{"formula": "low-cristobalite SiO2(101) (single-silanol coverage: 4.9 nm⁻²)", "case": "band of the Si-O stretch of OH bonded to Si (mixed with the motion of the slab's own bonds; the higher in wavenumber of 2 such; one mode per cell) at the reacting site after the step O-H* + SiMe2(NMe2)2 → O-SiMe(NMe2)2* + CH4, supercell cross-section 1.6 nm²", "xc": "GGA-PBEsol", "remark": "the product may have lower forms", "average bond length for the stretching mode [Å]": 1.626}
{"formula": "hydrogen-terminated Si(001) 2×1 surface", "case": "band of the Si-B stretch of BH2 bonded to two Si (mixed with the motion of the slab's own bonds; the lower in wavenumber of 2 such; one mode per cell) at the reacting site after the step BH3(g) + H* → BH2* + H2(g) (at a surface Si atom), supercell cross-section 2.4 nm²", "xc": "GGA-PBEsol", "remark": "the product may have lower forms", "average bond length for the stretching mode [Å]": 2.073}